Calculated properties

Compound; System; Functional; Remark; Result
aqueous oxidation of the Si-Si bond of SiH2(NH2)-SiH3 (a cluster model of silicon-rich nitride) by HO2⁻; 3 additional explicit waters, etchant concentration 1 mol L⁻¹, via a stepwise oxidation mechanism, not the lowest route located; PBE0-D3(BJ)/SMD//B3LYP-D4; this method missed its lab check; effective activation Gibbs energy at 25 °C (maximum rise above the lowest preceding minimum, reactants included) 43.6 kJ mol⁻¹
the aqueous oxidation of the Ge-Si bond of GeH2(SiH3)-SiH3 (a cluster model of SiGe) by H2O2; 1 further explicit water, etchant at 1 mol/L, multistep oxidation; LC-ωPBE-D3(BJ)/SMD//B3LYP-D4; "this method missed its lab check; ωB97M-V's barriers for Ge and SiGe are far above those from measured etch rates"; "effective activation Gibbs energy at 25 °C (maximum rise above the lowest preceding minimum, reactants included) 151.7 kJ mol⁻¹; log10 of the pseudo-first-order Eyring rate constant per bond in s⁻¹ at 25 °C and 1 mol/L etchant -13.8"